Computed values

With HSEsol, we obtain for an atomically thin sheet of HfTiAs₂Br₂ [Pm] (2-layer stack) a computed smallest direct gap of 1.117 eV.
With SevenNet-0 (machine-learned potential), we obtain for a (110)-oriented surface of Sc-Ag-Cd-Al compound ScAgCdAl [F-43m] (thickness t = 4.7 Å) a surface energy of 0.9 J/m2.
With PBE0@PBE, we obtain for Zn₃S₂Se(100) [Imm2] (thickness t = 3.9 Å) an electron affinity of 2.6 eV.
Calculations on Pd₂GeSi(010) [Pmc2₁] (thickness t = 6.3 Å) with MACE-MPA-0 (machine-learned potential) yield a surface energy of 1.4 J/m2.
Calculations on L12 NbZn3 [Pm-3m] with GGA-PBEsol yield a density of states within about 0.2 eV of the Fermi level of 0.356 states/eV per atom and a mean Fermi velocity of 5.374 10⁵ m/s.
With DFT-LDA, we obtain for Zn at the Al position (next to 3 As and 1 P) in Al₂PAs [R3m] (1-in-16 replacement) (remark: doubtful: it includes the strain energy of another functional's geometry) a substitution energy of 1.3 eV.
Calculations on C at the N position (next to 2 In and 4 Sc) in Sc₄InN₅ (scandium indium nitride) [C2/m] (1-in-15 replacement) with DFT-LDA (remark: doubtful: it includes the strain energy of another functional's geometry) yield a substitution energy of 4.7 eV.
With LDA+U, we obtain for O'3-sodium nickel dioxide(100) [C2/m] (thickness t = 10.0 Å) an electron affinity of 5.9 eV.
Calculations on a neutral Ag-on-Ti antisite in Ti6AgAu [Fm-3m] (32-atom cell, from the pure elements) with PET-OMat-S (machine-learned potential) yield a formation energy of 0.4 eV.
With SevenNet-0 (machine-learned potential), we obtain for the neutral Hf vacancy in hafnium zirconate [P-4m2] (24 atoms per supercell, pure elements as reference) a formation energy of 15.8 eV.
Calculations on the (100) surface of CuBiOTe [P4/nmm] (4.0 Å film) with PBE+D3(BJ) (remark: doubtful: it includes the strain energy of another functional's geometry) yield a surface energy of 0.6 J/m2.
Calculations on TaNbWS₆ (tantalum niobium tungsten sulfide) [Cm] with PBE+D3(BJ) yield a mean spacing of the layers of 5.931 Å.